Calculated properties

| crystal | symmetry | functional | result |
|---|---|---|---|
| scandium copper selenide Sc₂CuSe | Cmcm | r2SCAN | reflectance (450 nm) 31 %; reflectance (550 nm) 34 %; reflectance (633 nm) 45 %; reflectance (650 nm) 47 % |
| barium calcium gold nitride BaCaAuN | Cmcm | r2SCAN | quadrupole coupling size (Ca) 4.17 MHz; highest NQR line (Ca) 0.816 MHz; field gradient Vzz (N) -0.91 ×10²¹ V/m²; field gradient's asymmetry (N) 0.23; quadrupole coupling size (N) 0.448 MHz; highest NQR line (N) 0.362 MHz |
| cesium sodium thallium fluoride CsNa₂TlF₆ | R3 | r2SCAN | hole mass (in the ab plane) 20 m_e; hole mass (along c) 48 m_e |
| Sm-Mn-Ga compound Sm₂MnGa₆ | Fm3̄m | r2SCAN | mean Bader charge (Sm) 1.44 e; mean Bader charge (Mn) 0.30 e; mean Bader charge (Ga) -0.53 e |